First-principles data

| formula | space group | case | theory | remark | result |
|---|---|---|---|---|---|
| MgCp2 adsorbed on GaN(0001), with NH2 on three in four of the top Ga atoms and NH3 on the rest | - | associative (non-dissociative) adsorption at 0.95 nm⁻² | HSE06-D3//r2SCAN+rVV10 | not checked against measurements; the slab has an unscreened polarization field | adsorption energy (negative if bound) -0.55 eV |
| Si(100)-(2×1), with one Br on each dimer atom | - | one impact of a neutral 75 eV Ar atom, incident along the normal, aimed at a point 0.1 Å from the highest atom, which is Br, on a line that passes 0.10 Å from Br 2.1 Å above the top and 0.70 Å from Si at the top, slab at 0 K, at the moment of the greatest force on the projectile | r2SCAN molecular dynamics | the slab is thin for this impact; one trajectory, not a mean | depth of the projectile (below the host's highest atom, negative above it) -3.21 Å |
| the reaction HCOOH* → HCOO* + H* on Rh(111) precovered with 3.0 CH2CHCH2 per nm² | - | 1.01 nm² cell | harmonic transition-state theory on optB88-vdW//rev-vdW-DF2 | the same calculation in rev-vdW-DF2 missed its lab check on clean surfaces' barriers; any barrier to entering the layer is left out | log10 of the reaction probability per collision from the gas (300 °C, if the layer doesn't block it) 0.0 |
| aqueous conversion of [Ce(C3H5O3)(H2O)7]²⁺ (tricapped trigonal prismatic, doublet, ligand bound by 1 alcohol OH and 1 carboxyl O, protonated at coordinated alcohol O) to [Ce(C3H5O3)(H2O)7]²⁺ (square antiprismatic, doublet, ligand bound by 1 carboxyl O, protonated at alcohol O) | - | ligand, in any protonation state: L-lactate | PBE0-D3(BJ)/SMD//B3LYP-D4 with no outer waters | not checked against measurements | standard Gibbs energy change at 25 °C 1.3 kJ/mol |
| α-aluminium oxide | No. 167 | La–vacancy complex (La_Al–V_O), charge -1, spin 1/2, about C1 symmetry, nucleus: La with 9 O at 2.21 to 3.03 Å, part of the defect and with the most spin | DD-PBE0 on HSE06 geometries | - | net spin on the atom (in its Voronoi cell) 0.335 electrons |
| self-trapped holes (a peroxide at charge +2) in amorphous In-Ga-Zn oxide (In:Ga:Zn = 2:1:2) | - | atoms within a few Å of an O site at the top of the valence band, original bond lengths to Zn of 1.91, 1.95 and 2.22 Å and to In of 2.04 Å | DFT (r2SCAN) | a learned potential made the glass; not checked against measurements, and a related check on crystals missed; one site in one model; the holes would rather be in the valence band | transition level below conduction band (+2/0) 1.36 eV; transition level above valence band (+2/0) -0.09 eV |
| gaseous SnCl(NH2) | - | name: amidochlorotin | binary-encounter-Bethe (BEB) theory on G0W0 levels//ωB97X-D3(BJ) | this method missed its lab check | peak total electron-impact ionization cross section 10.8 Å² |
| diamond-cubic germanium | - | Al–Sb complex (Al_Ge–Sb_Ge), experimental lattice constants, q = 0 | DFT (r2SCAN) | - | Bader charge of Ge (mean over 3 atoms 3.1 Å from the defect's centre) -0.50 e; Bader charge of Ge (mean over 3 atoms 3.3 Å from the defect's centre) -0.01 e; Bader charge of Ge (mean over 5 atoms 4.2 Å from the defect's centre) 0.01 e; Bader charge of Ge (mean over 3 atoms 5.0 Å from the defect's centre) 0.00 e |